Compound & Space group & System & Method & Remark & Surface energy γ [J/m²] \\
\hline
manganese dioxide (MnO₂) & Pbcn, orthorhombic & (100) facet & r2SCAN+U & - & 1.46 \\
Fe₈NbZr₂Sc & P-4m2, tetragonal & (102) facet & r2SCAN+rVV10 & - & 2.72 \\
SbAsSe3 & P31 & (10-13) surface & r2SCAN+rVV10 & - & 0.32 \\
Bi₈Ca₂₁Br₁₈ & Fm-3m, cubic & (100) facet & r²SCAN & - & 0.34 \\
V5GaSb2 & I4/mcm & (110) surface & r²SCAN & - & 1.52 \\
GaMn & P2₁, monoclinic & (100) facet & r²SCAN & - & 1.09 \\
tellurium trioxide (TeO₃) & P4₁2₁2, tetragonal & (102) facet & r²SCAN & perhaps lowered by a distortion & 0.12 \\
NaSi₂N₃ & Cmc2₁, orthorhombic & (010) facet & r²SCAN & - & 1.86 \\
HgY₂S₄ & I-4m2, tetragonal & (114) facet & r2SCAN+rVV10 & - & 0.69 \\
Nb₄BaK₃O₁₂ & Im-3m, cubic & (310) facet & r²SCAN & - & 1.21 \\
CoFe₂Mn₂ & R3m, rhombohedral & (01-15) facet & r²SCAN & - & 2.12 \\
ZrSnSe3 & Pnma & (101) surface & r²SCAN & - & 0.11 \\